BEEF-vdW predicts that PtSbAs (P2₁/c, monoclinic) (remark: doubtful: it includes the strain energy of another functional's geometry) has an E_form of -0.38 eV atom⁻¹.